Compound, Theory, Remark, Result
Zr₀.₅₃Cu₀.₄₇ amorphous alloy, r2SCAN, a learned potential made the glass, mass density 7.321 g/cc; mean coordination 12.2; average bond length 2.926 angstrom; formation energy relative to the pure elements -0.0409 eV atom⁻¹
a-Ag₀.₁₈Si₀.₂₅S₀.₅₇, r²SCAN+rVV10, a learned potential made the glass, mass density 3.337 g/cc; Young's modulus (Y) 31.9 GPa; mean coordination 3.35; average bond length 2.353 angstrom; formation energy relative to the pure elements -0.483 eV atom⁻¹
a-B₀.₆₈Y₀.₃₂O₁.₅, r²SCAN with HSE06's shift, a learned potential made the glass, calculated Tauc-plot optical bandgap 6.69 eV; RI at 633 nm 1.701
a-Si₀.₀₉Sb₀.₅₂S₀.₃₉, r²SCAN with HSE06's shift, a learned potential made the glass, RI at 1550 nm 4.022
a-Hf₀.₅₆Lu₀.₄₄O₁.₇₈, r²SCAN+rVV10, a learned potential made the glass, mass density 9.491 g/cc; Young's modulus (Y) 152 GPa; mean cationic coordination number ⟨CN⟩ 6.27; average bond length 2.165 angstrom; formation energy relative to the pure elements -3.77 eV atom⁻¹
amorphous As15Te61S24, r²SCAN with HSE06's shift, a learned potential made the glass, RI at 1550 nm 4.364
"a-SiYBAlOxNy (Si:Y:B:Al = 54:25:13:8, O:N = 75:25)", r2SCAN, a learned potential made the glass, total dielectric constant (electronic + ionic) 8.76
a-As₀.₂₈Sb₀.₀₈Te₀.₄Se₀.₂₄, r²SCAN+rVV10, a learned potential made the glass, mass density 5.229 g/cc; Young's modulus (Y) 18.8 GPa; mean coordination 2.45; average bond length 2.631 angstrom; formation energy relative to the pure elements 0.0290 eV atom⁻¹